First-principles data

Ti2CN (P4/mmm, no. 123), boron on the carbon site, 1/8 substitution by DFT-PBEsol => ΔE_sub 0.87 eV
MgCdZn4O6 (P1, no. 1), gallium on the zinc site (site 4 of 4), 1/8 substitution by DFT-r2SCAN => ΔE_sub -0.03 eV
Ga4Al4P3As5 (Pm, no. 6), silicon on the gallium site (site 4 of 4), 1/8 substitution by WC (remark: doubtful: it includes the strain energy of another functional's geometry) => ΔE_sub 1.19 eV
sphalerite-type CdTe, aluminum on the cadmium site, 1/16 substitution by SevenNet-l3i5 (machine-learned potential) => ΔE_sub 0.11 eV
RbAu (Pm-3m, no. 221), cadmium on the gold site, 1/16 substitution by DFT-r2SCAN (remark: doubtful) => ΔE_sub 0.61 eV
CaF2-type NiSi2, cobalt on the nickel site, 1/8 substitution by SevenNet-l3i5 (machine-learned potential) => ΔE_sub -0.51 eV
AlGaNP (R3m, no. 160), silicon on the phosphorus site, 1/7 substitution by PET-OMat-S (machine-learned potential) => ΔE_sub 2.25 eV
SnSi3 (P2_1/m, no. 11), gallium on the tin site, 1/8 substitution by DFT-r2SCAN => ΔE_sub -0.90 eV
Ti4MoN5 (C2/m), C substituting for N (next to 2 Mo and 4 Ti), 1 in 15 by DFT-r2SCAN (remark: doubtful: it includes the strain energy of another functional's geometry) => ΔE_sub 1.16 eV
WMoS4 (R3m), As substituting for S (site 3 of 4), under +1% of biaxial strain in the (0001) plane, 1 in 16 by PBE+D3(BJ) => ΔE_sub 2.03 eV
HfZrSe4 (P-3m1), P substituting for Se (site 4 of 4), 1 in 24 by PBE+D3(BJ) => ΔE_sub 1.81 eV
Hf3ZrO8 (Pmm2, no. 25), yttrium on the hafnium site (site 2 of 2), 1/6 substitution by MACE-MPA-0 (machine-learned potential) => ΔE_sub 2.11 eV
Hf3NbN4 (Pm-3m, no. 221), sulfur on the nitrogen site (next to 6 Hf), 1/16 substitution by SCAN (remark: doubtful: it includes the strain energy of another functional's geometry) => ΔE_sub 3.54 eV
Ga4AsN3 (P-43m, no. 215), aluminum on the gallium site, 1/16 substitution by PET-OMat-S (machine-learned potential) => ΔE_sub -1.32 eV
TiMo2ReS8 (Pmm2), P substituting for S (next to 2 Mo and 1 Ti), 1 in 16 by MACE-MPA-0 (machine-learned potential) (remark: doubtful: it includes the strain energy of another functional's geometry) => ΔE_sub 1.40 eV
Sn3Si5 (P3m1, no. 156), magnesium on the silicon site (site 3 of 5), 1/20 substitution by DFT-r2SCAN => ΔE_sub 1.13 eV
Al3PAsSb (P3m1, no. 156), tin on the phosphorus site, 1/4 substitution by PET-OMat-S+D3(BJ) (machine-learned potential) => ΔE_sub 1.97 eV
W2GeSi3 (Fdd2), Sn substituting for Si (next to 3 Ge, 2 Si and 5 W), 1 in 12 by DFT (LDA) => ΔE_sub 1.90 eV
TiMoSi (Ima2, no. 46), germanium on the silicon site, 1/8 substitution by DFT (LDA) (remark: doubtful: it includes the strain energy of another functional's geometry) => ΔE_sub 0.70 eV
HfTi2N3 (P-3m1, no. 164), carbon on the nitrogen site (next to 6 Ti), 1/12 substitution by DFT-PBEsol => ΔE_sub 1.66 eV
KLiTe (P4/nmm, no. 129), cadmium on the lithium site, +1.5% biaxial strain in the (001) plane, 1/8 doping by DFT-PBEsol => ΔE_sub 2.19 eV
Mg3S2Se (P-3m1, no. 164), phosphorus on the selenium site, 1/4 substitution by MACE-MPA-0+D3(BJ) (machine-learned potential) => ΔE_sub 1.99 eV
SiGe (Cm, no. 8), antimony on the germanium site (next to 1 Ge and 3 Si), -1% equibiaxial strain in (10-10) ∥ cubic {211}, replacing 1 in every 27 by WC (remark: doubtful: it includes the strain energy of another functional's geometry) => ΔE_sub 0.89 eV
Ge3Si3N8 (C2, no. 5), gallium on the silicon site (site 2 of 2), 1/6 substitution by DFT-PBE (remark: doubtful: it includes the strain energy of another functional's geometry) => ΔE_sub 2.61 eV